Computed values

Crystal  System  Functional  Remark  pre-reaction adsorption energy (negative = favorable) [eV]  net energy change from isolated reactants to isolated products [eV]  Energy of the adsorbed products relative to the separated reactants [eV]  Energy required to desorb the volatile reaction product [eV]
F-covered Si(111) with one adatom bound to each topmost Si  etch step (*Si)3SiF + NH3(g) → (*Si)3Si(NH2) + HF(g) (NH3 replacing F), 1.15 nm² cell  rev-vdW-DF2//r2SCAN+rVV10  not checked against measurements  -0.40  0.46  0.12  0.34